formula, system, theory, remark, result
a-HfO₂ with a surface OH coverage of 6.7 per nm², "HfCl4 adsorbed on a full inhibitor layer of dichlorodimethylsilane (bound by SiMe2Cl2 + H* → SiC2H6Cl* + HCl; 3.3 per nm²), less one molecule per cell,, lateral cell area 1.19 nm², under 10 Pa of gas", transition-state theory on rev-vdW-DF2//r2SCAN+rVV10, not checked against measurements; one patch of a glass that a learned potential made; with estimated vibrations, "log10(equilibrium coverage) of the molecularly adsorbed species at 250 °C, as a fraction of sites and with reactions neglected -5.5"
a-SiO₂ with a surface OH coverage of 4.1 per nm², "bis(ethylcyclopentadienyl)ruthenium adsorbed on a full inhibitor layer of phenol (bound by phenol + OH* → C6H5O* + H2O; 4.1 per nm²), less one molecule per cell,, lateral cell area 1.45 nm², under 10 Pa of gas", transition-state theory on HSE06-D3(BJ)//r2SCAN+rVV10, not checked against measurements; one patch of a glass that a learned potential made; the slab has a lower form; with estimated vibrations, "log10(equilibrium coverage) of the molecularly adsorbed species at 250 °C, as a fraction of sites and with reactions neglected -6.2"
bare copper(111), "reaction SiH3(NSi2H6) → SiH2(NSi2H6)* + H* at a full inhibitor layer of aniline (bound by aniline → C6H6N* + ½ H2; 5.4 per nm²), less one molecule per cell,, supercell area of 1.48 nm²", rev-vdW-DF2//r2SCAN+rVV10, not checked against measurements, E(adsorbed products) − E(separated reactants) 0.04 eV
(111)-oriented TiN terminated by a full monolayer of NH instead of the next plane of nitrogen, "reaction N-H* + RuCp2 → N-Ru(C5H5)* + CpH (RuCp2 = bis(cyclopentadienyl)ruthenium), lateral cell area 0.93 nm², under 10 Pa of gas", transition-state theory on rev-vdW-DF2//r2SCAN+rVV10, this method missed its lab check on sticking probabilities, "lg(r_net / s⁻¹) per site, competing pathways excluded, T = 150 °C -28.6; lg(r_net / s⁻¹) per site, competing pathways excluded, T = 250 °C -23.0; lg(r_net / s⁻¹) per site, competing pathways excluded, T = 350 °C -19.1; lg(r_net / s⁻¹) per site, competing pathways excluded, T = 450 °C -16.3"
bare ruthenium(0001), "reaction Ru(tmm)(CO)3 → Ru(tmm)(CO)3* (between the inhibitors; Ru(tmm)(CO)3 = tricarbonyl(trimethylenemethane)ruthenium) at a full inhibitor layer of acetone (bound by acetone → C3H5O* + ½ H2; 4.4 per nm²), less one molecule per cell,, supercell area of 1.57 nm²", optB88-vdW//r2SCAN+rVV10, "not checked against measurements; the inhibitors move aside, over an unknown barrier", E(adsorbed products) − E(separated reactants) -2.27 eV
bare tungsten(110), "reaction [C8H17S]* + MoCl5 → Cl* + [C8H17S]MoCl4* at a full inhibitor layer of 1-octanethiol (bound by OctSH → C8H17S* + ½ H2; 6.1 per nm²), less one molecule per cell,, supercell area of 1.48 nm²", rev-vdW-DF2//r2SCAN+rVV10, not checked against measurements, E(adsorbed products) − E(separated reactants) -3.47 eV
"hydroxylated wurtzite ZnO(0001), with 5.6 bridging OH per nm²", "reaction Hf(NMe2)4 → Hf(NMe2)3* + NMe2* (Hf(NMe2)4 = tetrakis(dimethylamido)hafnium) at a full inhibitor layer of butanethiol (bound by BuSH + OH* → C4H9S* + H2O; 5.5 per nm²), 1.44 nm² cell, gas at 10 Pa", transition-state theory on HSE06-D3(BJ)//r2SCAN+rVV10, "not checked against measurements; from a constrained structure, not a true saddle; the final products' energy is unknown; the polar slab has an unscreened field; with estimated vibrations", "lg(r_net / s⁻¹) per site, competing pathways excluded, T = 150 °C -120.8; lg(r_net / s⁻¹) per site, competing pathways excluded, T = 250 °C -99.2; lg(r_net / s⁻¹) per site, competing pathways excluded, T = 350 °C -84.5"